Calculated properties

According to PBE, a neutral Ge vacancy defect in ordered Ge<sub>1.5</sub>Si<sub>1.5</sub>N<sub>4</sub> [R3] (28-atom host supercell) has a total magnetization of the cell of 4 μ_B and a largest on-site spin moment of 0.508 μ_B.